DFT results

When the reaction O-[C3H9Si]* + AlHMe2 → O-AlHMe* + [C3H9Si]Me (AlHMe2 = hydridodimethylaluminium) at a full inhibitor layer of (dimethylamino)trimethylsilane (bound by SiMe3(NMe2) + H* → SiC3H9* + C2H7N; 0.7 per nm²) on methyl-functionalized amorphous SiO2 (model of SiOCH) with 2.8 Si-CH3/nm² and 1.4 OH/nm² (10 Pa gas pressure, 1.45 nm² cell) is calculated with transition-state theory on optB88-vdW//r²SCAN+rVV10 (remark: not checked against measurements; one patch of a glass that a learned potential made; the slab may have a lower form; with estimated vibrations), the common logarithm of the forward reaction rate coefficient (per second, from the adsorbed state) at 250 °C is -1.5.

When the reaction Ru(tmm)(CO)3 → C7H5O3Ru* + H* (by C-H scission; Ru(tmm)(CO)3 = tricarbonyl(trimethylenemethane)ruthenium) at a full inhibitor layer of butyl(dimethylamino)dimethylsilane (bound by SiMe2(nBu)(NMe2) → SiC8H20N* + ½ H2; 1.9 per nm²) on bare Ru(0001) surface (10 Pa gas pressure, 1.57 nm² cell) is calculated with transition-state theory on rev-vdW-DF2//r²SCAN+rVV10 (remark: not checked against measurements; a higher saddle may lie on the way; from a constrained structure, not a true saddle; the inhibitors move aside, over an unknown barrier; the rate leaves out the wait in a deeper state, so may be far too fast; the top may be a constrained point on the way into the layer; with estimated vibrations), the common logarithm of the forward reaction rate coefficient (per second, from the adsorbed state) at 250 °C is 8.9.

We ran transition-state theory on optB88-vdW//r²SCAN+rVV10 on the reaction [C6H6N]* + Ru(EtCp)2 → EtCp* + [C6H6N]Ru(EtCp) (Ru(EtCp)2 = bis(ethylcyclopentadienyl)ruthenium) at a full inhibitor layer of aniline (bound by aniline + OH* → C6H6N* + H2O; 4.6 per nm²), less one molecule per cell, on hydroxylated m-HfO2(-111) (2.3 terminal OH/nm², 2.3 bridging OH/nm²) (10 Pa gas pressure, 1.31 nm² cell) (remark: not checked against measurements; from a constrained structure, not a true saddle; with estimated vibrations) and found that its common logarithm of the forward reaction rate coefficient (per second, from the adsorbed state) at 250 °C is -49.4.

We ran transition-state theory on HSE06-D3(BJ)//r²SCAN+rVV10 on the reaction Si-H* + SiH3Cl → Si-Cl* + SiH4 on Si0.5Ge0.5(100)-2×1 surface with one hydrogen atom bonded to each end of every dimer (10 Pa gas pressure, 1.22 nm² cell) (remark: r2SCAN+rVV10 missed its lab check on sticking probabilities; one random arrangement of the alloy; with estimated vibrations) and found that its common logarithm of the forward reaction rate coefficient (per second, from the adsorbed state) at 250 °C is -3.7.

When the reaction [CH3O3S]* + MoCl5 → Cl* + [CH3O3S]MoCl4* at a full inhibitor layer of methanesulfonic acid (bound by MeSO3H → CH3SO3* + ½ H2; 5.6 per nm²), less one molecule per cell, on bare TiN(100) (1.78 nm² cell, gas at 10 Pa) is calculated with transition-state theory on rev-vdW-DF2//r²SCAN+rVV10 (remark: not checked against measurements; each molecule is taken to wait as the bound ion; from a constrained structure, not a true saddle; the adsorbed precursor is ionized, so this holds only at about one per cell; with estimated vibrations), the common logarithm of the forward reaction rate coefficient (per second, from the adsorbed state) at 400 °C is -19.3.

When the reaction [C4H9S]* + Ta(NtBu)(NMe2)3 → NMe2* + [C4H9S]Ta(NtBu)(NMe2)2 (Ta(NtBu)(NMe2)3 = (tert-butylimido)tris(dimethylamido)tantalum) at a full inhibitor layer of butanethiol (bound by BuSH → C4H9S* + ½ H2; 6.1 per nm²), less one molecule per cell, on bare W(110) surface (10 Pa gas pressure, 1.48 nm² cell) is calculated with transition-state theory on optB88-vdW//r²SCAN+rVV10 (remark: not checked against measurements; from a constrained structure, not a true saddle; the reference layer relaxed to a lower form; with estimated vibrations), the common logarithm of the forward reaction rate coefficient (per second, from the adsorbed state) at 250 °C is -50.1.

We ran transition-state theory on optB88-vdW//r²SCAN+rVV10 on the reaction [C5H4N]* + Ru(tmm)(CO)3 → [C5H4N]Ru(tmm)(CO)2* + CO (Ru(tmm)(CO)3 = tricarbonyl(trimethylenemethane)ruthenium) at a full inhibitor layer of pyridine (bound by pyridine → C5H4N* + ½ H2; 4.7 per nm²) on bare Cu(111) (1.48 nm² cell, gas at 10 Pa) (remark: not checked against measurements; from a constrained structure, not a true saddle; with estimated vibrations) and found that its common logarithm of the forward reaction rate coefficient (per second, from the adsorbed state) at 250 °C is -15.6 and its log10 of the reactive sticking probability at 250 °C is -28.3.

When the reaction Ru(tmm)(CO)3 → Ru(tmm)(CO)2* + CO (Ru(tmm)(CO)3 = tricarbonyl(trimethylenemethane)ruthenium) at a full inhibitor layer of butanethiol (bound by BuSH + OH* → C4H9S* + H2O; 4.1 per nm²), less one molecule per cell, on a-MoO3 with 4.1 OH/nm² (Mo native oxide model) (10 Pa gas pressure, 1.46 nm² cell) is calculated with transition-state theory on HSE06-D3(BJ)//r²SCAN+rVV10 (remark: not checked against measurements; from a constrained structure, not a true saddle; one patch of a glass that a learned potential made; with estimated vibrations), the common logarithm of the forward reaction rate coefficient (per second, from the adsorbed state) at 250 °C is -7.6.

We ran transition-state theory on HSE06-D3(BJ)//r²SCAN+rVV10 on the reaction MoO2Br* + H2 → MoHOBr(OH)* on amorphous Al2O3 with 7.2 OH per nm², carrying the product of O-H* + MoO2Br2 → O-MoO2Br* + HBr (10 Pa gas pressure, 1.11 nm² cell) (remark: not checked against measurements; one patch of a glass that a learned potential made; the slab has a lower form; with estimated vibrations) and found that its common logarithm of the forward reaction rate coefficient (per second, from the adsorbed state) at 250 °C is -4.9.

When the reaction O-H* + Hf(NMe2)4 → O-Hf(NMe2)3* + HNMe2 (Hf(NMe2)4 = tetrakis(dimethylamido)hafnium) at a full inhibitor layer of (dimethylamino)trimethylsilane (bound by SiMe3(NMe2) + H* → SiC3H9* + C2H7N; 2.3 per nm²) on hydroxylated rutile SnO2(110) carrying 4.7 terminal OH per nm² and 4.7 bridging OH per nm² (10 Pa gas pressure, 1.29 nm² cell) is calculated with transition-state theory on rev-vdW-DF2//r²SCAN+rVV10 (remark: not checked against measurements; from a constrained structure, not a true saddle; may be too low, as electrons probably enter the slab's coarsely sampled conduction band; sensitive to the slab's thickness; with estimated vibrations), the common logarithm of the forward reaction rate coefficient (per second, from the adsorbed state) at 250 °C is -15.3.

We ran transition-state theory on rev-vdW-DF2//r²SCAN+rVV10 on the reaction [C6H5N]H* + Hf(NMe2)4 → [C6H5N]Hf(NMe2)3* + HNMe2 (Hf(NMe2)4 = tetrakis(dimethylamido)hafnium) at a full inhibitor layer of aniline (bound by aniline → C6H6N* + H*; 3.6 per nm²) on unpassivated (111)-oriented CoSi2 with a terminal Si-Co-Si trilayer (10 Pa gas pressure, 1.10 nm² cell) (remark: not checked against measurements; from a constrained structure, not a true saddle; with estimated vibrations) and found that its common logarithm of the forward reaction rate coefficient (per second, from the adsorbed state) at 250 °C is -47.0.